{"formula": "a-SiO₂ with an OH site density of 4.1 sites/nm²", "case": "bis(cyclopentadienyl)dimethylhafnium adsorbed on a full inhibitor layer of bis(dimethylamino)dimethylsilane (bound by SiMe2(NMe2)2 + H* → SiC4H12N* + C2H7N; 2.1 per nm²), less one molecule per cell,, 1.45 nm² cell", "xc": "transition-state theory on optB88-vdW//r²SCAN+rVV10", "remark": "not checked against measurements; one patch of a glass that a learned potential made; the reference layer relaxed to a lower form; the slab has a lower form; with estimated vibrations", "Arrhenius activation energy of molecular desorption (250 °C) [eV]": 0.99, "log10 of the rate constant of molecular desorption in s⁻¹ (150 °C)": 6.0, "log10 of the rate constant of molecular desorption in s⁻¹ (250 °C)": 8.3, "log10 of the rate constant of molecular desorption in s⁻¹ (350 °C)": 9.8}